When a Zn atom (bonded to 4 O and 1 H; to 6 O without the defect; 1.79 Å from the defect) at an O vacancy with one H 3.3 Å away (charge -1; as H on metal; the missing O was bonded to 2 Ga and 1 Zn; the metals nearest to the vacant site are In at 1.5 Å, Ga at 1.8 Å, Zn at 2.1 Å, In at 3.2 Å and Ga at 3.3 Å) in amorphous mixed oxide of indium, gallium and zinc in the atomic proportions 1:2:1 is calculated with LAK on r²SCAN geometries (remark: such values missed their lab check; a learned potential made the glass; metals trap two of the electrons, and in HSE06 such forms are almost never as stable as charge +1), the ⁶⁷Zn NQCC (C_Q) is 13.9 MHz.
We ran rev-vdW-DF2 on the transition state for O diffusion into Al/Ir-terminated IrAl(110) (5.9 O/nm² (3/cell), weakest-bound adatom, surface ↔ subsurface (≤ 2.15 Å deep), most stable site of each, rest on the surface) (remark: the saddle leads to a state with another adatom moved) and found that its perpendicular height of oxygen measured from the outermost atoms of the clean surface is -0.90 Å, its O–Ir NN distance is 2.11 Å, its r(O···O) to the closest other O in the layer is 2.57 Å and its QTAIM charge of O is -1.32 e.
When a top Zn atom (originally bonded to 5 F) carrying 1 PEt3 on (110) facet of ZnF<sub>2</sub> (1.65 nm² slab cell) is calculated with r²SCAN+rVV10, the atoms-in-molecules (AIM) Bader charge of Zn is 1.33 e, the total ligand charge from Bader analysis is 0.38 e, the outward relaxation of the Zn atom is 0.29 Å, the d<sub>min</sub>(Zn–surface) is 2.09 Å and the residual coordination number of the Zn atom to the surface is 5.
We ran RPBE//rev-vdW-DF2 on scission of surface-bound COH into surface-bound OH and a carbon adatom on Ir(100) (remark: not checked against measurements) and found that its reaction energy for separately adsorbed reactants and products is -0.04 eV.
We ran rev-vdW-DF2 on the reaction Ni(CH3CH(CH3)NCHCHNC(CH3)CH3)(iPr-dad)* → Ni(iPr-dad)* + CH3CH(CH3)NCHCHNC(CH3)CH3* on Ni(111) (iPr-dad: 1,4-diisopropyl-1,4-diazabutadiene) (remark: the saddle has no imaginary mode on a rigid slab; close to its periodic image, so may depend on the cell's size) and found that its r(Ni···N) of the scissile bond in the transition structure is 2.72 Å, its total net Bader charge of the adsorbed species in the TS geometry is -0.86 e and its zero-point vibrational energy correction to the forward reaction barrier is -0.01 eV.
We ran r²SCAN+rVV10 on a free-standing 6-cation-layer (0001) slab of hexagonal P-3m1 La<sub>2</sub>O<sub>3</sub> (Miller-indexed on a 3.9 × 3.9 × 6.1 Å cell, 2×2 surface supercell, no adsorbates, 1 Lu replacing La per 53 Å² cell in the outermost cation layer) (remark: not checked against measurements) and found that its solution energy (taking up bixbyite Lu2O3 and giving off hexagonal La2O3) is 1.120 eV per Lu and its dopant-induced shift in the vacuum-level step ΔE<sub>vac</sub> (dopant side minus far side) is -0.18 eV.
When the band of the bend of CH bonded to two C (mixed with the C-O stretch of O bonded to C and Ir; the higher in wavenumber of 2 such; 2 modes per cell) at the reacting site after the step Si-H* + Ir(acac)3 → Si-Ir(acac)2* + Hacac on 2×1-reconstructed (100) face of silicon with one hydrogen atom chemisorbed on every dimer atom (1.2 nm² per periodic cell) is calculated with rev-vdW-DF2 (remark: not checked against measurements; the product may have lower forms), the I<sub>IR</sub> per cell (E ⊥ surface) is 0.2 km/mol.
When an O atom (bonded to C, and to Al of the surface) of intact adsorbed acetylacetone (enol) on bare a-Al<sub>2</sub>O<sub>3</sub> (θ = 0.90 nm⁻²) is calculated with PBEsol ΔSCF on r²SCAN+rVV10 geometries (remark: not checked against measurements; one small patch, and a learned potential made the glass; at best metastable, as a reacted form is lower), the core-level shift (CLS) of O 1s with respect to O bound to C in the free acetylacetone molecule is 0.12 eV.